Computed values

DFT-r2SCAN gives Sc4MgZn5 (P4/mmm) a volume of 18.2 Å³/atom.